Simulation summary

| formula | symmetry | case | experimental value | functional | remark | result |
|---|---|---|---|---|---|---|
| Ni$_{5}$Ba$_{6}$O$_{15}$ | No. 155 | Ge-on-Ni substitution (site 3 of 3), 1 out of 5 | - | PBEsol | - | total magnetic moment per cell 2 Bohr magnetons; maximum site-projected spin moment 1.511 Bohr magnetons |
| Hf2Co6B | Fm-3m | (111) surface, 4.3 Å film | - | PBEsol+SOC | - | E$_{vac}$ − E$_{F}$ 4.81 eV |
| ZnCd$_{2}$S$_{2}$Te | No. 44 | (100) surface, 8.3 Å slab | - | r²SCAN+D4 | - | electron affinity χ 3.86 eV |
| W$_{2}$S$_{3}$Te | No. 8 | 2D sheet, thickness of 2 layers | - | r²SCAN+D3(BJ) | doubtful | electron affinity χ 5.28 eV |
| RhRu$_{15}$ | No. 38 | neutral Ru vacancy defect (site 1 of 11), 48-atom cell, Ru-rich growth conditions | - | r2SCAN | - | formation energy 2.56 eV |
| β-TaNO | No. 14 | (110) surface, 3.5 Å slab | bulk TaNO (P21/c): band gap = 2.4 eV | HSE06 | - | calculated E$_{g}$ 2.85 eV |
| ZnPdNa$_{2}$O$_{4}$ | No. 10 | - | - | LDA | doubtful: it includes the strain energy of another functional's geometry | formation energy per atom -1.43 eV atom⁻¹ |
| NbAlBa$_{2}$O$_{6}$ | No. 123 | neutral Nb vacancy defect, 40-atom cell, chemical potentials of the pure elements | - | PBEsol | - | formation energy 14.57 eV |
| Mo$_{4}$W$_{2}$Nb | No. 69 | (100) surface, 4.7 Å slab | - | PET-OMat-S (machine-learned potential) | - | surface formation energy 3.21 J m⁻² |
| Fe$_{4}$Y$_{3}$Si$_{4}$ | No. 217 | neutral Xe in an interstitial position, simulation box of 33 atoms | - | PBEsol | - | density of states within about 0.4 eV of the Fermi energy 0.703 states/eV per atom |
| Cu$_{4}$Pt$_{5}$Co | No. 123 | - | - | r2SCAN | - | average volume per atom 13.5 A^3/atom |
| W$_{4}$NbS$_{8}$Se$_{2}$ | No. 8 | - | - | rVV10 | - | density of states within about 0.4 eV of the Fermi energy 0.273 states/eV per atom; G$_{H}$ 35.61 GPa; Young's modulus (Voigt–Reuss–Hill average) 88.41 GPa; polycrystalline Poisson's ratio ν (Hill average) 0.241 |
| PdK$_{2}$O$_{2}$ | No. 36 | Na-on-K substitution (18-fold site), 1 out of 12 | - | r2SCAN | - | a 3.122 Å; unit-cell parameter b 11.07 Å; unit-cell parameter c 9.431 Å; mean dopant–neighbour distance over the 2 closest atoms 2.366 Å; change in cell volume per atom -1.253 % |
| wurtzite ZnSe | No. 186 | Bi-on-Se substitution, 1 out of 18 | - | PBEsol | doubtful: the moment doesn't fit the electron count, so bands are partly filled on this k-mesh | total magnetic moment per cell 0.501 Bohr magnetons; maximum site-projected spin moment 0.097 Bohr magnetons |
| BiScS$_{2}$ | No. 15 | (010) surface, 5.5 Å slab | - | HSE06 | - | electron affinity χ 4.30 eV |
| Cu8Sn | I4/mmm | - | - | HISS | - | calculated E$_{g}$ 0.00 eV |